Compound; Case; Functional; Remark; Result
free-standing rs-MgO(110) (bulk space group Fm-3m, thickness of 10 cation layers); (2×2) surface cell of 50 Å², 2 NH3 adsorbed per side; r2SCAN+rVV10; not checked against measurements; "interlayer relaxation between cation layers 1 and 2 relative to the bulk (numbered from the surface, averaged over both faces) -2.7 %; interlayer relaxation between cation layers 2 and 3 relative to the bulk (numbered from the surface, averaged over both faces) 0.9 %; interlayer relaxation between cation layers 3 and 4 relative to the bulk (numbered from the surface, averaged over both faces) -0.1 %; interlayer relaxation between cation layers 4 and 5 relative to the bulk (numbered from the surface, averaged over both faces) 0.0 %; interlayer relaxation between cation layers 5 and 6 relative to the bulk (numbered from the surface, averaged over both faces) 0.1 %"
one Sc atom on free-standing pristine graphene; -; RPBE on r2SCAN+rVV10 geometries; the same calculation in r2SCAN+rVV10 missed its lab check; "−ΔE_ads at the most stable site, relative to the free atom 0.86 eV; saddle-point energy for permeation relative to the free atom 5.79 eV"
free-standing α-Ga2O3(01-12) slab (corundum, R-3c) with 7 cation layers; orientation given in the axes of a 5.0 × 5.0 × 13.4 Å cell, both faces clean; r2SCAN+rVV10; not checked against measurements; average bond distance in metal layer 7 counting from the face with the higher vacuum energy 1.941 Å
Al–Ga co-doped polar o-phase Hf0.5Zr0.5O2 (Pca2_1) with Al on 3.12% and Ga on 3.12% of cation sites, compensated by vacancies on 1.56% of O sites; zero external stress, random alloy modelled by one Hf15Zr15AlGaO63 SQS; DFT-PBEsol; not checked against measurements; average high-frequency dielectric constant ε∞ 5.24